Crystal  Symmetry  System  Method  Remark  Result  observed
ScIn3O6  R3  -  HLE16  doubtful  directionally averaged hole effective mass (harmonic mean) 2.574 mₑ  -
Sc4AsP2Te  Cmmm  -  HSE06  without LO-TO splitting  highest phonon wavenumber at q = 0 (without LO–TO splitting) 306 cm^-1  -
TlHSe  Pm  -  r2SCAN+rVV10  -  bulk modulus B0 21 GPa  -
GaCl2Br  C2/m  at a pressure of 4.5 GPa  HSE06+D3  -  V/N 24.7 Å^3/atom  -
trigonal BaSi2  -  at a pressure of 1 GPa  LDA  -  calculated energy gap 0.00 eV  BaSi2 (orthorhombic) at ambient pressure: band gap = 1.3 eV (polycrystal, resistivity vs temperature)
Mg3S2Se  Immm  -  GW (G0W0@HSE06)  -  calculated minimum vertical band gap 3.904 eV  -
Mg3Cu3S4Te2  P3m1  at a pressure of 1 GPa  PET-OMat-S (machine-learned potential)  without LO-TO splitting  highest phonon wavenumber at q = 0 (without LO–TO splitting) 395 cm^-1  -
Nb5VIn2  I4/mmm  -  LDA  -  density of states within about 0.4 eV of the Fermi energy 0.663 states/eV per atom; ΔE_mix vs. P4/mmm Nb3In and P4/mmm V3In 37.32 meV per atom  -